Calculated properties

Formula	System	Method	Remark	Result
bare W(110)	ordered monolayer of the alkyne C14H26 (R-C≡CH → RCC* + ½ H2, R = dodecyl), 4.72 molecules per nm², 1 per cell	r²SCAN+rVV10 on rev-vdW-DF2 geometries	this kind of calculation missed its lab check; such changes were mostly too negative	Φ_coated − Φ_uncoated -1.25 eV
CoCp(CO)2 adsorbed on bare bixbyite Y2O3(111)	coverage 0.52 per nm², intact	r²SCAN+rVV10	-	deformation energy of the surface 1.27 eV; deformation energy of the adsorbate 1.88 eV; interaction energy between the distorted adsorbate and distorted surface -5.17 eV; E_ads,nl (nonlocal dispersion part of the adsorption energy) -0.58 eV
otherwise H-passivated Si(001)-2×1 surface	reaction SiH2Cl2(g) → SiH2Cl* + Cl* (dissociative adsorption; SiH2Cl goes to the Si atom and Cl to the Ga atom) at the two atoms of one dimer (bare Si and bare Ga), 2.36 nm² cell	RPBE//r²SCAN+rVV10	not checked against measurements	reactant adsorption energy (negative if bound) 0.10 eV; reaction energy with the separated reactants as the zero of energy, to the product -0.47 eV
aqueous SiF2-NH in the ring SiF2NH(SiH2NH)2	before any attack on the bond shown by the dash	ωB97M-V/SMD//B3LYP-D4	-	Wiberg bond index of the Si–N bond to the leaving group 0.83; IAO net charge q(Si) of the central atom 1.97 e; leaving-nitrogen IAO charge -1.22 e; highest occupied orbital eigenvalue εH -9.753 eV; lowest virtual orbital energy εL (possibly a diffuse state) 0.739 eV
W interstitial in a-Pd80Si20	relaxed from the largest voids, mean over sites	RPBE on r²SCAN geometries	the same calculation in r2SCAN missed its lab check; a learned potential made the glass; single hops understate the barrier to diffusion	migration barrier of the lowest-energy single hop, relative to its starting site 0.96 eV
a free-standing (111) film of 5 cation layers cut from polar orthorhombic (Pca21) HfO2	polar axis c, with 5 H2O taken up on each face per 45 Å² cell	r²SCAN+rVV10	not checked against measurements	energy of the parent bulk crystal relative to the bulk monoclinic (P21/c) phase 44.8 meV per cation
surface reaction Mo(NH)F6(ads) → MoF6(ads) + NH(ads) on Mo/N-terminated β-Mo2N(001)	-	rev-vdW-DF2	-	r(Mo···N) of the scissile bond in the transition structure 2.23 Å; ν‡ (magnitude of the imaginary frequency, fixed slab) 69 cm⁻¹; net charge on the adsorbate at the saddle point (Bader partitioning) -2.17 e; ZPVE correction to the forward barrier height -0.01 eV
interstitial H in non-crystalline Ga-Zn oxide of metal ratio Ga:Zn = 1:5	150-atom sample no. 6, Fermi level at the conduction band minimum, against ½H2	r2SCAN	a learned potential made the glass; the activation energy is too high, to judge by measurements	formation plus migration energy for long-range diffusion, from the lowest-energy site, charge state +1 0.19 eV